DFT results

Calculations on an O vacancy in amorphous In-Ga-Zn oxide (In:Ga:Zn = 3:1:1) with DD-PBE0 (remark: a learned potential made the glass; may be too deep; leaves out levels buried in the valence band; some of its traps are shallow in r2SCAN, and may ionise in a larger cell) yield an inter-site standard deviation of the occupied defect-state Kohn-Sham eigenvalue, charge 0 of 0.47 eV.